ωB97X-D3(BJ) predicts that the gas-phase oxidative addition Ir(CH2CHCH2)(CO)3 + H2 → IrH2(CH2CHCH2)(CO)3 has an Ir Hirshfeld charge (first reactant) of 0.07 e, a length of the reacting H–H bond in the second reactant of 0.76 Å and a Mayer bond order of the reacting H–H bond in the second reactant of 1.00.
ωB97X-D3(BJ) gives the O-atom transfer IrCl(CO)$_{2}$(g) + N$_{2}$O(g) → IrOCl(CO)$_{2}$(g) + N$_{2}$(g) an Ir Hirshfeld charge (first reactant) of 0.11 e, a r(N-O) for the reacting bond of reactant 2 of 1.18 Å, a Mayer bond order in reactant 2 of the N–O bond involved in the reaction of 1.74 and a Hirshfeld partial charge on N at the reaction site of the second reactant of 0.22 e.